Relaxed structures from a DFT study of Al(C2H5)3 adsorbed on Al/Ni-terminated NiAl(110) precovered with 0.6 iPr-amd per nm²

They can include metastable forms and reference structures, such as a clean host or a free molecule. Learned potentials proposed many of the starting structures, and made any amorphous part.

A slab (Al57C14H32N2Ni56), relaxed in rev-vdW-DF2 with the first 56 atoms held:
161
Lattice="14.112 0 0 -4.704 11.6418 0 0 0 27.5" pbc="T T F"
Ni 0 0 6
Ni 7.056 0 6
Al 4.704 0.832 6
Al 11.76 0.832 6
Ni 2.352 1.663 6
Ni 9.408 1.663 6
Al 0 2.495 6
Al 7.056 2.495 6
Ni 4.704 3.326 6
Ni 11.76 3.326 6
Al 2.352 4.158 6
Al 9.408 4.158 6
Ni 0 4.989 6
Ni 7.056 4.989 6
Al -2.352 5.821 6
Al 4.704 5.821 6
Ni 2.352 6.652 6
Ni 9.408 6.652 6
Al 0 7.484 6
Al 7.056 7.484 6
Ni -2.352 8.316 6
Ni 4.704 8.316 6
Al 2.352 9.147 6
Al 9.408 9.147 6
Ni 0 9.979 6
Ni 7.056 9.979 6
Al -2.352 10.81 6
Al 4.704 10.81 6
Ni 3.528 0 8.037
Ni 10.584 0 8.037
Al 1.176 0.832 8.037
Al 8.232 0.832 8.037
Ni 5.88 1.663 8.037
Ni 12.936 1.663 8.037
Al 3.528 2.495 8.037
Al 10.584 2.495 8.037
Ni 1.176 3.326 8.037
Ni 8.232 3.326 8.037
Al -1.176 4.158 8.037
Al 5.88 4.158 8.037
Ni 3.528 4.989 8.037
Ni 10.584 4.989 8.037
Al 1.176 5.821 8.037
Al 8.232 5.821 8.037
Ni -1.176 6.652 8.037
Ni 5.88 6.652 8.037
Al 3.528 7.484 8.037
Al 10.584 7.484 8.037
Ni 1.176 8.316 8.037
Ni 8.232 8.316 8.037
Al -1.176 9.147 8.037
Al 5.88 9.147 8.037
Ni -3.528 9.979 8.037
Ni 3.528 9.979 8.037
Al 1.176 10.81 8.037
Al 8.232 10.81 8.037
Ni 0.013 -0.001 10.023
Ni 7.042 0.011 10.017
Al 11.775 0.842 10.041
Ni 9.414 1.677 10.024
Ni 4.685 3.307 10.042
Ni 11.757 3.333 10.044
Al 2.335 4.155 10.043
Ni -0.012 4.986 10.03
Ni 7.068 4.976 10.016
Ni 9.413 6.656 10.04
Ni -2.353 8.316 10.043
Ni -0.004 9.979 10.044
Al 4.701 0.828 10.062
Ni 2.362 1.666 10.058
Al -0.005 2.492 10.055
Al 7.043 2.489 10.089
Al 9.411 4.164 10.073
Al -2.353 5.825 10.072
Al 4.709 5.82 10.075
Ni 2.374 6.657 10.079
Al -0.002 7.477 10.065
Al 7.063 7.484 10.057
Al 2.349 9.14 10.056
Al 9.41 9.149 10.067
Ni 7.036 9.972 10.083
Al -2.344 10.812 10.078
Al 4.707 10.816 10.071
Ni 4.707 8.318 10.185
Ni 10.635 0.048 11.948
Ni 3.488 9.995 11.94
Ni 3.571 0.011 12.021
Ni 5.807 1.615 12.038
Ni 12.936 1.672 11.981
Ni 1.161 3.319 11.966
Ni 8.243 3.333 11.987
Ni 3.487 4.946 11.951
Ni 10.592 4.999 11.999
Ni 5.939 6.639 11.952
Ni -1.183 6.654 11.996
Ni 1.182 8.302 11.983
Ni 8.221 8.317 11.986
Ni -3.513 9.973 11.991
Al 8.232 0.839 12.137
Al 5.878 4.145 12.138
Al 8.269 10.816 12.141
Al 1.17 0.82 12.169
Al 10.584 2.511 12.195
Al -1.175 4.16 12.204
Al 1.151 5.811 12.163
Al 8.243 5.818 12.204
Al 10.578 7.488 12.203
Al -1.174 9.138 12.185
Al 1.187 10.789 12.177
Al 3.495 2.491 12.268
Al 3.544 7.485 12.404
Al 5.875 9.144 12.399
H 6.119 11.195 14.023
H 3.506 5.446 14.073
N 4.073 7.399 14.292
N 5.36 9.32 14.296
Al 4.699 1.005 14.522
H 2.773 3.045 14.541
H 1.405 0.775 14.662
H 1.312 9.495 14.688
H 7.284 1.424 14.867
H 6.445 2.951 14.891
C 3.717 6.115 14.949
C 5.878 10.566 14.918
H 5.774 5.442 14.99
C 4.665 8.4 14.97
H 7.916 9.798 14.998
H -1.091 10.289 15.037
C 3.076 2.144 15.108
C 6.37 1.909 15.247
H 1.61 6.614 15.15
H 3.884 11.371 15.23
C -0.24 10.862 15.447
C 1.829 1.352 15.508
C 0.978 9.956 15.637
C 7.216 10.364 15.633
H 9.915 0.822 15.68
C 4.894 5.441 15.654
C 2.408 6.135 15.741
C 4.877 11.414 15.701
H 1.016 1.999 15.879
H 4.636 4.397 15.875
H 7.667 11.346 15.85
H 3.547 2.561 16.023
H 2.099 5.1 15.956
H 1.84 10.52 16.033
H 2.057 0.609 16.286
H 0.78 9.122 16.334
H -0.583 11.207 16.445
C 4.481 8.523 16.462
H 5.188 5.915 16.6
H 7.114 9.823 16.585
H 2.481 6.672 16.697
H 3.605 9.16 16.654
C 6.365 1.876 16.785
H 4.779 11.123 16.756
H 4.285 7.559 16.928
H 5.35 8.974 16.948
H 6.347 0.847 17.177
H 5.487 2.391 17.21
H 7.257 2.37 17.21

A slab (Al57C14H32N2Ni56), relaxed in rev-vdW-DF2 with the first 56 atoms held:
161
Lattice="14.112 0 0 -4.704 11.6418 0 0 0 27.5" pbc="T T F"
Ni 0 0 6
Ni 7.056 0 6
Al 4.704 0.832 6
Al 11.76 0.832 6
Ni 2.352 1.663 6
Ni 9.408 1.663 6
Al 0 2.495 6
Al 7.056 2.495 6
Ni 4.704 3.326 6
Ni 11.76 3.326 6
Al 2.352 4.158 6
Al 9.408 4.158 6
Ni 0 4.989 6
Ni 7.056 4.989 6
Al -2.352 5.821 6
Al 4.704 5.821 6
Ni 2.352 6.652 6
Ni 9.408 6.652 6
Al 0 7.484 6
Al 7.056 7.484 6
Ni -2.352 8.316 6
Ni 4.704 8.316 6
Al 2.352 9.147 6
Al 9.408 9.147 6
Ni 0 9.979 6
Ni 7.056 9.979 6
Al -2.352 10.81 6
Al 4.704 10.81 6
Ni 3.528 0 8.037
Ni 10.584 0 8.037
Al 1.176 0.832 8.037
Al 8.232 0.832 8.037
Ni 5.88 1.663 8.037
Ni 12.936 1.663 8.037
Al 3.528 2.495 8.037
Al 10.584 2.495 8.037
Ni 1.176 3.326 8.037
Ni 8.232 3.326 8.037
Al -1.176 4.158 8.037
Al 5.88 4.158 8.037
Ni 3.528 4.989 8.037
Ni 10.584 4.989 8.037
Al 1.176 5.821 8.037
Al 8.232 5.821 8.037
Ni -1.176 6.652 8.037
Ni 5.88 6.652 8.037
Al 3.528 7.484 8.037
Al 10.584 7.484 8.037
Ni 1.176 8.316 8.037
Ni 8.232 8.316 8.037
Al -1.176 9.147 8.037
Al 5.88 9.147 8.037
Ni -3.528 9.979 8.037
Ni 3.528 9.979 8.037
Al 1.176 10.81 8.037
Al 8.232 10.81 8.037
Al 4.689 0.831 10.028
Ni 9.418 1.651 10.014
Ni 11.763 3.328 10.032
Al 9.41 4.161 10.05
Ni 0.004 4.985 10.049
Ni 2.352 6.646 10.036
Ni -2.344 8.313 10.023
Ni 4.69 8.322 10.021
Al 9.415 9.161 10.029
Ni 0.008 9.975 10.032
Ni 7.059 9.992 10.019
Ni 2.345 11.633 10.028
Ni 0.024 0.031 10.093
Al 11.772 0.838 10.085
Ni 2.314 1.643 10.083
Al -0.005 2.501 10.054
Al 7.056 2.496 10.078
Ni 4.723 3.333 10.071
Al 2.347 4.146 10.082
Al -2.354 5.83 10.065
Al 4.698 5.817 10.055
Ni 9.384 6.649 10.079
Al 0.005 7.484 10.065
Al 7.051 7.488 10.079
Al 2.35 9.141 10.075
Al -2.347 10.805 10.064
Al 4.702 10.808 10.066
Ni 7.054 4.992 10.186
Ni 5.829 1.612 11.944
Ni 8.288 3.318 11.945
Ni 8.282 8.367 11.945
Ni 10.571 0 11.987
Ni 12.992 1.728 12.032
Ni 1.106 3.284 12.02
Ni 3.546 4.996 11.989
Ni 10.555 4.999 11.977
Ni -1.157 6.665 11.989
Ni 5.82 6.665 11.952
Ni 1.17 8.308 11.998
Ni -3.532 9.971 11.958
Ni 3.524 9.974 11.992
Ni -1.156 11.639 11.957
Al 8.229 0.828 12.147
Al 3.505 2.508 12.127
Al 10.617 7.488 12.146
Al 10.594 2.492 12.169
Al -1.217 4.2 12.155
Al 1.188 5.816 12.175
Al 3.516 7.487 12.206
Al -1.178 9.154 12.191
Al 5.885 9.154 12.154
Al 1.177 10.791 12.191
Al 8.216 10.834 12.154
Al 5.892 4.16 12.41
Al 8.21 5.834 12.391
Al 1.21 0.777 12.509
H 5.805 2.076 14.012
H 8.441 7.827 14.072
Al -0.061 2.347 14.34
N 6.479 3.983 14.294
N 7.729 5.927 14.294
H 2.479 0.551 14.498
H -3.575 10.13 14.601
C 1.395 0.648 14.706
H 1.711 4.246 14.805
C 6.046 2.703 14.911
H 10.954 3.173 14.879
C 8.184 7.18 14.949
H 11.983 0.842 15.004
C 7.158 4.918 14.97
H 6.174 7.991 15.042
H 8.091 1.981 15.118
H 3.966 3.324 15.05
H 0.072 4.782 15.125
H 10.237 6.486 15.15
C 0.766 3.933 15.281
C -3.858 10.97 15.257
H 9.155 10.971 15.32
H 1.416 1.402 15.523
C 12.495 1.708 15.453
H 6.832 0.837 15.637
C 7.124 1.899 15.64
C 4.723 2.814 15.669
C 9.491 7.048 15.736
C 7.082 7.964 15.665
C 11.478 2.808 15.782
H 7.421 9.001 15.817
H 4.35 1.805 15.906
H 9.899 8.051 15.935
H 11.955 3.692 16.239
H -3.465 10.756 16.267
H 12.958 1.346 16.392
H 10.697 2.459 16.481
C 7.344 4.805 16.463
H 4.807 3.371 16.614
H 7.267 2.196 16.687
H 8.297 4.293 16.667
H 9.367 6.54 16.702
H 6.807 7.562 16.65
C 0.98 3.714 16.788
H 6.539 4.241 16.936
H 7.396 5.788 16.933
H 1.719 2.92 16.99
H 0.049 3.423 17.3
H 1.354 4.624 17.288

A slab (Al57C14H32N2Ni56), relaxed in rev-vdW-DF2 with the first 56 atoms held:
161
Lattice="14.112 0 0 -4.704 11.6418 0 0 0 27.5" pbc="T T F"
Ni 0 0 6
Ni 7.056 0 6
Al 4.704 0.832 6
Al 11.76 0.832 6
Ni 2.352 1.663 6
Ni 9.408 1.663 6
Al 0 2.495 6
Al 7.056 2.495 6
Ni 4.704 3.326 6
Ni 11.76 3.326 6
Al 2.352 4.158 6
Al 9.408 4.158 6
Ni 0 4.989 6
Ni 7.056 4.989 6
Al -2.352 5.821 6
Al 4.704 5.821 6
Ni 2.352 6.652 6
Ni 9.408 6.652 6
Al 0 7.484 6
Al 7.056 7.484 6
Ni -2.352 8.316 6
Ni 4.704 8.316 6
Al 2.352 9.147 6
Al 9.408 9.147 6
Ni 0 9.979 6
Ni 7.056 9.979 6
Al -2.352 10.81 6
Al 4.704 10.81 6
Ni 3.528 0 8.037
Ni 10.584 0 8.037
Al 1.176 0.832 8.037
Al 8.232 0.832 8.037
Ni 5.88 1.663 8.037
Ni 12.936 1.663 8.037
Al 3.528 2.495 8.037
Al 10.584 2.495 8.037
Ni 1.176 3.326 8.037
Ni 8.232 3.326 8.037
Al -1.176 4.158 8.037
Al 5.88 4.158 8.037
Ni 3.528 4.989 8.037
Ni 10.584 4.989 8.037
Al 1.176 5.821 8.037
Al 8.232 5.821 8.037
Ni -1.176 6.652 8.037
Ni 5.88 6.652 8.037
Al 3.528 7.484 8.037
Al 10.584 7.484 8.037
Ni 1.176 8.316 8.037
Ni 8.232 8.316 8.037
Al -1.176 9.147 8.037
Al 5.88 9.147 8.037
Ni -3.528 9.979 8.037
Ni 3.528 9.979 8.037
Al 1.176 10.81 8.037
Al 8.232 10.81 8.037
Al 4.689 0.831 10.028
Ni 9.418 1.651 10.014
Ni 11.762 3.329 10.033
Al 9.41 4.161 10.049
Ni 0.004 4.986 10.049
Ni 2.352 6.646 10.036
Ni -2.344 8.313 10.023
Ni 4.689 8.322 10.021
Al 9.415 9.162 10.028
Ni 0.008 9.975 10.032
Ni 7.059 9.993 10.019
Ni 2.344 11.633 10.028
Ni 0.024 0.031 10.094
Al 11.772 0.838 10.086
Ni 2.314 1.644 10.083
Al -0.005 2.501 10.055
Al 7.056 2.496 10.078
Ni 4.723 3.333 10.071
Al 2.347 4.146 10.082
Al -2.354 5.83 10.065
Al 4.698 5.817 10.054
Ni 9.384 6.65 10.079
Al 0.005 7.484 10.065
Al 7.051 7.488 10.079
Al 2.35 9.141 10.075
Al -2.347 10.805 10.064
Al 4.702 10.809 10.066
Ni 7.054 4.992 10.186
Ni 5.829 1.612 11.944
Ni 8.289 3.32 11.946
Ni 8.282 8.369 11.944
Ni 10.571 0.001 11.988
Ni 12.992 1.729 12.033
Ni 1.106 3.285 12.02
Ni 3.546 4.996 11.989
Ni 10.554 4.999 11.978
Ni -1.158 6.666 11.989
Ni 5.818 6.664 11.952
Ni 1.169 8.308 11.998
Ni -3.533 9.972 11.958
Ni 3.524 9.975 11.992
Ni -1.157 11.64 11.957
Al 8.229 0.828 12.146
Al 3.505 2.509 12.127
Al 10.616 7.489 12.147
Al 10.594 2.493 12.169
Al -1.216 4.201 12.154
Al 1.187 5.817 12.175
Al 3.515 7.488 12.206
Al -1.178 9.155 12.191
Al 5.885 9.155 12.151
Al 1.177 10.791 12.191
Al 8.215 10.835 12.154
Al 5.891 4.159 12.41
Al 8.21 5.835 12.391
Al 1.21 0.778 12.508
H 5.827 2.07 14.011
H 8.412 7.842 14.066
Al -0.04 2.362 14.34
N 6.482 3.983 14.294
N 7.718 5.935 14.291
H 2.474 0.536 14.498
H -3.605 10.132 14.597
C 1.391 0.646 14.707
H 1.757 4.239 14.802
C 6.063 2.698 14.909
H 10.977 3.223 14.877
C 8.155 7.196 14.944
H 11.984 0.886 15.01
C 7.153 4.924 14.969
H 6.135 7.983 15.02
H 8.115 1.996 15.109
H 3.978 3.298 15.054
H 0.125 4.794 15.128
H 10.215 6.529 15.164
C 0.811 3.937 15.281
C -3.878 10.974 15.255
H 9.135 10.988 15.318
H 1.422 1.398 15.524
C 12.507 1.748 15.454
H 6.87 0.84 15.636
C 7.151 1.905 15.636
C 7.039 7.971 15.649
C 4.74 2.794 15.67
C 9.457 7.083 15.742
C 11.503 2.861 15.78
H 7.364 9.012 15.797
H 4.377 1.779 15.902
H 9.85 8.092 15.941
H 11.99 3.743 16.228
H -3.488 10.754 16.265
H 12.966 1.384 16.394
H 10.722 2.524 16.486
C 7.334 4.818 16.463
H 4.82 3.347 16.617
H 6.763 7.571 16.634
H 7.297 2.207 16.681
H 8.297 4.324 16.672
H 9.332 6.576 16.708
C 1.026 3.714 16.787
H 6.539 4.239 16.935
H 7.365 5.802 16.93
H 1.756 2.91 16.986
H 0.094 3.434 17.302
H 1.415 4.618 17.286

A slab (Al57C14H32N2Ni56), relaxed in rev-vdW-DF2 with the first 56 atoms held:
161
Lattice="14.112 0 0 -4.704 11.6418 0 0 0 27.5" pbc="T T F"
Ni 0 0 6
Ni 7.056 0 6
Al 4.704 0.832 6
Al 11.76 0.832 6
Ni 2.352 1.663 6
Ni 9.408 1.663 6
Al 0 2.495 6
Al 7.056 2.495 6
Ni 4.704 3.326 6
Ni 11.76 3.326 6
Al 2.352 4.158 6
Al 9.408 4.158 6
Ni 0 4.989 6
Ni 7.056 4.989 6
Al -2.352 5.821 6
Al 4.704 5.821 6
Ni 2.352 6.652 6
Ni 9.408 6.652 6
Al 0 7.484 6
Al 7.056 7.484 6
Ni -2.352 8.316 6
Ni 4.704 8.316 6
Al 2.352 9.147 6
Al 9.408 9.147 6
Ni 0 9.979 6
Ni 7.056 9.979 6
Al -2.352 10.81 6
Al 4.704 10.81 6
Ni 3.528 0 8.037
Ni 10.584 0 8.037
Al 1.176 0.832 8.037
Al 8.232 0.832 8.037
Ni 5.88 1.663 8.037
Ni 12.936 1.663 8.037
Al 3.528 2.495 8.037
Al 10.584 2.495 8.037
Ni 1.176 3.326 8.037
Ni 8.232 3.326 8.037
Al -1.176 4.158 8.037
Al 5.88 4.158 8.037
Ni 3.528 4.989 8.037
Ni 10.584 4.989 8.037
Al 1.176 5.821 8.037
Al 8.232 5.821 8.037
Ni -1.176 6.652 8.037
Ni 5.88 6.652 8.037
Al 3.528 7.484 8.037
Al 10.584 7.484 8.037
Ni 1.176 8.316 8.037
Ni 8.232 8.316 8.037
Al -1.176 9.147 8.037
Al 5.88 9.147 8.037
Ni -3.528 9.979 8.037
Ni 3.528 9.979 8.037
Al 1.176 10.81 8.037
Al 8.232 10.81 8.037
Ni 0 0.004 10.033
Ni 4.702 3.325 10.03
Ni 7.046 5 10.016
Al -2.336 5.821 10.027
Ni 9.417 6.659 10.027
Ni -2.36 8.319 10.03
Ni 4.702 8.299 10.019
Al 2.346 9.131 10.028
Ni -0.005 9.979 10.02
Ni 7.071 9.971 10.02
Ni 7.081 0.001 10.078
Al 4.708 0.823 10.065
Al 11.768 0.835 10.055
Ni 2.351 1.665 10.052
Al 0.006 2.506 10.08
Al 7.054 2.491 10.05
Ni 11.743 3.319 10.072
Al 2.355 4.149 10.057
Al 9.407 4.153 10.081
Ni 0.039 5.008 10.086
Al 4.693 5.813 10.086
Ni 2.329 6.618 10.095
Al -0.003 7.489 10.064
Al 7.061 7.485 10.064
Al 9.411 9.151 10.074
Al -2.355 10.809 10.064
Al 4.708 10.803 10.077
Ni 9.408 1.656 10.186
Ni 10.637 5.04 11.944
Ni 3.478 9.924 11.945
Ni 5.939 11.624 11.946
Ni 5.914 1.652 11.98
Ni 12.924 1.657 11.989
Ni 8.17 3.326 11.953
Ni 1.239 3.355 12.024
Ni 3.471 4.92 12.034
Ni -1.193 6.653 11.955
Ni 5.899 6.653 11.983
Ni 1.182 8.322 11.958
Ni 8.238 8.318 11.992
Ni -3.522 9.984 11.997
Ni -1.195 11.632 11.987
Al -1.152 4.142 12.129
Al 8.239 5.822 12.146
Al 1.144 10.806 12.145
Al 1.16 0.833 12.168
Al 3.574 2.459 12.157
Al 5.866 4.158 12.174
Al 3.546 7.457 12.152
Al 10.586 7.501 12.192
Al -1.174 9.14 12.186
Al 5.878 9.137 12.153
Al 8.243 10.805 12.206
Al 8.252 0.818 12.404
Al 10.573 2.494 12.391
Al 1.149 5.87 12.515
H 10.675 4.545 14.03
H 3.38 10.415 14.047
N 8.786 0.674 14.303
N 10.024 2.626 14.277
Al 2.533 4.392 14.372
H -0.165 6.014 14.475
H 1.028 8.18 14.566
H 2.841 1.08 14.714
C 0.921 6.006 14.695
H 0.75 2.562 14.948
C 10.425 3.905 14.916
H 5.742 4.051 14.86
C 3.626 11.052 14.935
C 9.454 1.623 14.967
H 8.389 4.648 14.96
H 4.328 6.199 14.989
H 6.259 0.07 15.057
H 12.501 3.3 15.157
C 1.346 7.371 15.246
H 5.654 10.292 15.152
C 1.718 2.851 15.394
H 2.438 7.456 15.354
H 0.953 5.257 15.514
C 3.998 5.255 15.457
C 9.285 4.661 15.599
C 2.566 1.598 15.651
C 11.725 3.842 15.721
H 9.585 5.711 15.742
H 4.376 9.189 15.711
C 4.69 10.245 15.683
C 2.302 11.204 15.689
C 5.22 4.389 15.775
H 12.088 4.867 15.901
H 1.912 10.209 15.95
H 3.511 1.837 16.164
H 0.895 7.568 16.234
H 2.035 0.856 16.271
H 4.949 3.478 16.331
H 1.467 3.313 16.373
H 5.97 4.932 16.378
H 3.496 5.536 16.405
C 9.638 1.535 16.462
H 7.102 0.141 16.619
H 9.002 4.263 16.584
H 10.595 1.032 16.672
H 11.612 3.352 16.697
H 4.845 10.568 16.72
H 8.838 0.971 16.944
H 9.683 2.524 16.917

A slab (Al57C14H32N2Ni56), relaxed in rev-vdW-DF2 with the first 56 atoms held:
161
Lattice="14.112 0 0 -4.704 11.6418 0 0 0 27.5" pbc="T T F"
Ni 0 0 6
Ni 7.056 0 6
Al 4.704 0.832 6
Al 11.76 0.832 6
Ni 2.352 1.663 6
Ni 9.408 1.663 6
Al 0 2.495 6
Al 7.056 2.495 6
Ni 4.704 3.326 6
Ni 11.76 3.326 6
Al 2.352 4.158 6
Al 9.408 4.158 6
Ni 0 4.989 6
Ni 7.056 4.989 6
Al -2.352 5.821 6
Al 4.704 5.821 6
Ni 2.352 6.652 6
Ni 9.408 6.652 6
Al 0 7.484 6
Al 7.056 7.484 6
Ni -2.352 8.316 6
Ni 4.704 8.316 6
Al 2.352 9.147 6
Al 9.408 9.147 6
Ni 0 9.979 6
Ni 7.056 9.979 6
Al -2.352 10.81 6
Al 4.704 10.81 6
Ni 3.528 0 8.037
Ni 10.584 0 8.037
Al 1.176 0.832 8.037
Al 8.232 0.832 8.037
Ni 5.88 1.663 8.037
Ni 12.936 1.663 8.037
Al 3.528 2.495 8.037
Al 10.584 2.495 8.037
Ni 1.176 3.326 8.037
Ni 8.232 3.326 8.037
Al -1.176 4.158 8.037
Al 5.88 4.158 8.037
Ni 3.528 4.989 8.037
Ni 10.584 4.989 8.037
Al 1.176 5.821 8.037
Al 8.232 5.821 8.037
Ni -1.176 6.652 8.037
Ni 5.88 6.652 8.037
Al 3.528 7.484 8.037
Al 10.584 7.484 8.037
Ni 1.176 8.316 8.037
Ni 8.232 8.316 8.037
Al -1.176 9.147 8.037
Al 5.88 9.147 8.037
Ni -3.528 9.979 8.037
Ni 3.528 9.979 8.037
Al 1.176 10.81 8.037
Al 8.232 10.81 8.037
Ni 7.06 0.004 10.036
Ni 9.41 1.664 10.048
Ni 11.756 3.322 10.039
Ni -0.015 4.995 10.017
Ni 7.066 4.992 10.029
Al 4.722 5.835 10.044
Ni 9.407 6.646 10.044
Ni 2.361 6.662 10.027
Ni -2.362 8.306 10.027
Ni 4.706 8.324 10.045
Al 9.39 9.136 10.045
Ni 0.012 9.971 10.015
Ni 7.046 9.979 10.034
Ni 0.02 0.001 10.082
Al 4.711 0.837 10.055
Al 11.76 0.828 10.073
Al -0.009 2.488 10.055
Al 7.057 2.499 10.068
Ni 4.683 3.327 10.076
Al 2.349 4.159 10.08
Al 9.409 4.154 10.072
Al 11.755 5.816 10.076
Al -0.001 7.483 10.067
Al 7.056 7.485 10.069
Al 2.356 9.151 10.074
Al -2.351 10.81 10.082
Al 4.704 10.814 10.071
Ni 2.352 1.664 10.185
Ni 1.11 3.333 11.947
Ni 3.575 5.045 11.949
Ni 10.573 0.002 11.999
Ni 5.869 1.668 11.986
Ni 12.952 1.659 11.995
Ni 8.241 3.32 11.998
Ni 10.577 4.982 12.002
Ni -1.18 6.652 11.991
Ni 5.882 6.661 11.993
Ni 1.177 8.316 11.99
Ni 8.229 8.309 11.993
Ni -3.579 9.929 11.953
Ni 3.534 9.987 12
Ni -1.11 11.637 11.952
Al 5.908 4.165 12.147
Al 1.173 5.826 12.143
Al -1.177 9.142 12.142
Al 8.225 0.833 12.192
Al 10.595 2.489 12.203
Al -1.189 4.159 12.204
Al 8.228 5.819 12.198
Al 3.528 7.504 12.193
Al 10.582 7.467 12.194
Al 5.883 9.15 12.204
Al 1.189 10.806 12.191
Al 8.203 10.807 12.161
Al 1.196 0.829 12.4
Al 3.519 2.503 12.393
H 3.538 4.6 13.998
H -3.623 10.427 14.037
N 1.769 0.691 14.286
N 2.976 2.66 14.29
H 8.009 2.924 14.852
C 3.349 3.958 14.899
H -1.316 10.288 14.945
C -3.346 11.056 14.924
C 2.343 1.693 14.969
H 5.449 3.426 15.011
H 5.515 0.756 15.134
H 1.281 4.583 15.142
H 9.665 4.825 15.119
H 13.42 0.077 15.219
H 7.136 0.104 15.393
C 4.692 3.935 15.633
C -2.212 10.27 15.585
C 2.247 4.697 15.658
H 8.067 5.333 15.688
H 2.491 5.771 15.678
H -2.527 9.221 15.701
H 5.031 4.968 15.815
C 9.485 11.141 15.755
C 6.138 0.196 15.854
C 8.408 3.17 15.858
C 8.893 4.628 15.883
H 9.092 10.124 15.918
H 1.016 10.818 15.916
H 9.27 2.483 15.976
C 2.225 1.757 16.471
H 4.618 3.426 16.608
H -1.924 10.636 16.58
H 1.259 2.211 16.74
H 2.13 4.367 16.699
H -4.474 11.604 16.739
H 2.252 0.761 16.914
H 3.024 2.35 16.922
H 9.32 4.902 16.861
C 6.208 0.9 17.219
Al 7.054 2.691 17.216
H 5.2 0.964 17.67
H 6.784 0.273 17.928
H 6.624 4.974 18.291
C 6.672 3.947 18.698
H 4.502 3.701 18.947
H 7.568 3.958 19.35
C 5.426 3.654 19.548
H 5.463 2.646 19.991
H 5.298 4.369 20.377

A slab (Al57C14H32N2Ni56), relaxed in rev-vdW-DF2 with the first 56 atoms held:
161
Lattice="14.112 0 0 -4.704 11.6418 0 0 0 30" pbc="T T F"
Ni 0 0 6
Ni 7.056 0 6
Al 4.704 0.832 6
Al 11.76 0.832 6
Ni 2.352 1.663 6
Ni 9.408 1.663 6
Al 0 2.495 6
Al 7.056 2.495 6
Ni 4.704 3.326 6
Ni 11.76 3.326 6
Al 2.352 4.158 6
Al 9.408 4.158 6
Ni 0 4.989 6
Ni 7.056 4.989 6
Al -2.352 5.821 6
Al 4.704 5.821 6
Ni 2.352 6.652 6
Ni 9.408 6.652 6
Al 0 7.484 6
Al 7.056 7.484 6
Ni -2.352 8.316 6
Ni 4.704 8.316 6
Al 2.352 9.147 6
Al 9.408 9.147 6
Ni 0 9.979 6
Ni 7.056 9.979 6
Al -2.352 10.81 6
Al 4.704 10.81 6
Ni 3.528 0 8.037
Ni 10.584 0 8.037
Al 1.176 0.832 8.037
Al 8.232 0.832 8.037
Ni 5.88 1.663 8.037
Ni 12.936 1.663 8.037
Al 3.528 2.495 8.037
Al 10.584 2.495 8.037
Ni 1.176 3.326 8.037
Ni 8.232 3.326 8.037
Al -1.176 4.158 8.037
Al 5.88 4.158 8.037
Ni 3.528 4.989 8.037
Ni 10.584 4.989 8.037
Al 1.176 5.821 8.037
Al 8.232 5.821 8.037
Ni -1.176 6.652 8.037
Ni 5.88 6.652 8.037
Al 3.528 7.484 8.037
Al 10.584 7.484 8.037
Ni 1.176 8.316 8.037
Ni 8.232 8.316 8.037
Al -1.176 9.147 8.037
Al 5.88 9.147 8.037
Ni -3.528 9.979 8.037
Ni 3.528 9.979 8.037
Al 1.176 10.81 8.037
Al 8.232 10.81 8.037
Ni 0.011 0.003 10.027
Al 4.69 0.819 10.043
Ni 2.35 1.663 10.044
Al 0.012 2.507 10.044
Ni 4.691 3.324 10.028
Ni 0.002 4.996 10.035
Ni 7.05 5.007 10.019
Ni 2.35 6.657 10.047
Ni 9.411 6.651 10.043
Ni -2.352 8.311 10.048
Ni 4.701 8.317 10.041
Ni -0.005 9.971 10.033
Ni 7.061 9.961 10.019
Ni 7.068 0.019 10.086
Al 11.758 0.829 10.083
Al 7.054 2.498 10.082
Ni 11.749 3.308 10.082
Al 2.351 4.163 10.071
Al 9.414 4.165 10.055
Al -2.35 5.818 10.07
Al 4.7 5.822 10.069
Al -0.001 7.483 10.069
Al 7.055 7.485 10.074
Al 2.349 9.149 10.067
Al 9.411 9.146 10.068
Al -2.354 10.805 10.069
Al 4.701 10.806 10.062
Ni 9.407 1.664 10.179
Ni 5.811 1.633 11.949
Ni 8.246 3.391 11.947
Ni 3.528 0 11.986
Ni 12.998 1.693 11.95
Ni 1.172 3.326 11.989
Ni 3.522 4.993 11.995
Ni 10.581 4.979 11.992
Ni -1.176 6.664 11.995
Ni 5.873 6.654 11.991
Ni 1.175 8.303 11.993
Ni 8.236 8.315 11.991
Ni -3.521 9.974 11.994
Ni 3.524 9.986 11.989
Ni 5.868 11.585 11.959
Al 5.875 4.162 12.144
Al 8.241 10.807 12.14
Al 1.187 0.824 12.197
Al 3.511 2.503 12.193
Al -1.167 4.183 12.162
Al 1.173 5.818 12.197
Al 8.228 5.832 12.201
Al 3.528 7.49 12.193
Al 10.582 7.477 12.194
Al -1.174 9.15 12.199
Al 5.88 9.138 12.198
Al 1.16 10.781 12.151
Al 8.23 0.843 12.385
Al 10.584 2.481 12.391
H 6.233 1.451 13.995
H 12.542 1.861 14.048
N 8.256 1.421 14.277
N 10.513 1.91 14.278
C 6.906 1.439 14.895
C 11.846 1.85 14.928
C 9.369 1.715 14.957
H 2.116 10.909 15.007
H 7.148 11.321 14.991
H 6.937 3.601 15.182
H 12.006 4.007 15.157
C 6.563 0.141 15.627
C 12.159 0.525 15.627
C 6.518 2.704 15.664
H 5.421 2.799 15.651
C 12.222 3.095 15.735
H 5.481 0.108 15.834
H 13.246 0.456 15.791
H -0.809 3.074 15.949
C 9.327 1.905 16.453
H 7.092 0.035 16.584
H 11.673 0.403 16.606
H 6.834 2.689 16.716
H 9.129 2.968 16.674
H 11.691 3.167 16.694
H 8.541 1.305 16.921
H 10.28 1.646 16.916
H 2.328 9.718 18.028
H -0.462 9.126 18.185
H 4.657 10.705 18.171
H 4.686 9.04 18.77
C 2.734 10.012 19.016
C 4.269 10.041 18.965
H -1.908 9.217 19.203
C -0.82 9.394 19.191
H 2.336 11.035 19.173
H -0.667 10.478 19.301
H 4.703 10.384 19.917
H -0.299 7.522 20.18
C -0.084 8.603 20.287
Al 1.879 8.824 20.346
H 3.792 7.343 21.122
H -0.496 8.858 21.281
C 2.968 7.842 21.666
H 1.748 6.037 21.944
H 3.483 8.588 22.303
C 2.223 6.825 22.548
H 1.421 7.303 23.131
H 2.891 6.323 23.266
